DFT (PBE) gives CrFeCuGa (P4mm, tetragonal) (at a pressure of 16 GPa) a ΔV/V0 of -10.47 %.